Simulation summary

Task: estimate the r²SCAN result for Zr3IrPtAuZn3 in P-6, no. 174.
Answer: formation energy -0.8 eV/atom

Q: What does r²SCAN give for CaSc2Ga6 in P6/mmm?
A: The formation energy is -0.6 eV/atom.

Task: estimate the r2SCAN+U result for RbPb2NpCl8 in P2/m, no. 10.
Answer: formation energy -1.8 eV/atom

Q: What does r²SCAN give for HfIn in P4/mmm, no. 123?
A: The formation energy is -0.3 eV/atom.

Task: estimate the r²SCAN result for RaTl3 in P63/mmc.
Answer: formation energy -0.3 eV/atom

Task: estimate the r2SCAN+rVV10 result for C4H18B2P2 in P2_1/c, no. 14.
Answer: formation energy -0.2 eV/atom

Q: What does r²SCAN give for SrPdSn in C2/m, no. 12?
A: The formation energy is -0.8 eV/atom.

Q: What does r²SCAN give for LiSr4Ag3 in Pmm2, no. 25?
A: The formation energy is -0.2 eV/atom.